First-principles data

At the PET-OMat-S (machine-learned potential) level, CdHgS₂ [#8] shows an energy of mixing from CdS and HgS in the P63mc structure of 2.491 meV/atom.